Heusler ZrPd2Al (space group Fm-3m), (001) plane strained biaxially by +3%, remaining dimensions unchanged by EAM (force field) -> strain energy 24.29 meV/atom, half-trace of the in-plane stress tensor (compression negative) 6.363 GPa
monoclinic CdSnO3 (space group P2_1/m), [010] axis strained uniaxially by -0.75% by r2SCAN-L -> strain energy 0.560 meV/atom, tension-positive uniaxial stress -1.271 GPa